Calculated properties

crystal  symmetry  system  method  remark  result
YAl3N4  Cm  Pd on Y's site, an ordered alloy  r²SCAN with HSE06 band edges  such peaks were too low in GaN  emission peak energy for radiative hole capture in charge state -1 1.60 eV
monoclinic Al₇BN₈  Cm, no. 8  Ba_Al, an ordered alloy, on the 4b site with 4 N neighbours at a mean 1.90 Å  r²SCAN with HSE06 band edges + a polaron self-interaction correction  a lower state may be missing; such peaks were too low in GaN; this method missed its lab check on levels  free-to-bound emission peak (radiative electron capture, initial q = 0) 2.56 eV
tetragonal ordered AlSb₀.₅As₀.₅  P-4m2, no. 115  Hf_Al, an ordered alloy  r²SCAN+rVV10 with HSE06 band edges + a polaron self-interaction correction  such peaks were too low in GaN; this method missed its lab check on levels  emission peak energy for radiative hole capture in charge state 0 1.00 eV
luzonite Ga3AlAs4  P-43m  Ta on Ga's site, an ordered alloy  r²SCAN with HSE06 band edges  such peaks were too low in GaN  free-to-bound emission peak (radiative electron capture, initial q = +1) 0.86 eV